DFT results

| Compound | Symmetry | System | Theory | Remark | Electron effective mass m* [m_e] |
|---|---|---|---|---|---|
| LiSb₃O₈ | C2/m | - | DFT-PBEsol | - | 0.29 |
| CdPbF6 | R-3 | - | rev-vdW-DF2 | - | 0.35 |
| Al₆AsN₅ | P31m | - | DFT-r2SCAN | - | 0.28 |
| pyrite-type platinum pernitride | - | - | LAK | - | 0.61 |
| lithium cyanide | Pnma | +2.4% shear strain between [001] and [010] | DFT-r2SCAN | - | 1.08 |
| C₅H₅NO₃S | P2₁/c | at 1.5 GPa | HSE03 | - | 1.89 |
| C5H4N2O2 | P21/m | -3% uniaxial strain along [010], other dimensions held | rVV10 | doubtful | 2.99 |
| HgGe₂O₅ | P1̄ | - | r²SCAN+rVV10 | - | 0.25 |
| C₃₂H₃₄N₂O₂Se₂ | P1̄ | - | MS0 | - | 2.87 |
| M'-type yttrium tantalate | - | +3.6% shear strain between [010] and [001] | DFT-r2SCAN | - | 1.73 |
| o-hafnia | Pca2₁ | -1.5% uniaxial strain along [001] | mBJ | - | 2.20 |
| strontium gold bismuth oxide (Sr₂AuBiO₆) | C2/m | - | PBEsol+D3(BJ) | - | 0.64 |
| Be₂Cd₃Se₃Te₂ | R3m | - | DFT-r2SCAN | - | 0.14 |
| CuNCO | P2₁/m | +0.75% biaxial strain in the (001) plane | DFT (LDA) | doubtful | 1.79 |
| monoclinic tetrathiafulvalene (C₆H₄S₄) | - | +1.5% biaxial strain in the (001) plane, other dimensions held | r²SCAN+D3(BJ) | doubtful | 1.41 |
| CaGa₂Se₂Te₂ | Cccm | +1.2% biaxial strain in the (001) plane | DFT-HSE06 | - | 0.34 |
| TiSHCl | R3m | - | DFT (LDA) | - | 1.19 |
| Al₂STe₂ | Imm2 | - | BLYP | - | 0.25 |
| strontium zirconium hafnium oxide (Sr₂ZrHfO₆) | C2/m | - | DFT-r2SCAN | - | 0.62 |
| MnGe₂O₅ | P1̄ | - | DFT-PBEsol | not the ground state; doubtful: the gap is so narrow that the bands may be inverted | 0.34 |
| Mg₂Al₂S₂Se₃ | P3̄m1 | - | PBEsol+D3 | - | 0.20 |
| C₁₀H₈I₂N₂Ni | C2/c | - | DFT-PBEsol | doubtful | 3.15 |
| lead metastannate | P4mm | - | optB86b-vdW | - | 0.26 |
| Ga₃BP₄ | I4̄2m | at 6 GPa | DFT-r2SCAN | - | 0.32 |
| Li3N | P6/mmm | +2.4% biaxial strain in the (0001) plane, other dimensions held | DFT-PBEsol | - | 0.30 |
| rubidium iron selenide (Rb₂FeSe₂) | Ibam | - | DFT-PBEsol | doubtful | 1.33 |
| C₇H₄F₂Se | P2₁/m | - | r²SCAN+D3(BJ)-ATM | doubtful | 1.69 |
| C₁₆F₈I₂ | P2₁/c | at 8 GPa | r²SCAN+D3(BJ) | - | 2.05 |
| yttrium scandium indium nitride (YSc₂In₂N₅) | R3m | - | DFT-PBEsol | - | 0.54 |
| cesium rubidium cadmium fluoride (CsRb₂CdF₅) | Immm | -2.25% biaxial strain in the (100) plane, other dimensions held | GLLB-SC | - | 0.70 |
| ScCr2AlO6 | R3 | - | DFT-PBEsol | doubtful | 2.33 |
| Nb₂GeO₆ | C2/c | - | DFT-r2SCAN | - | 1.46 |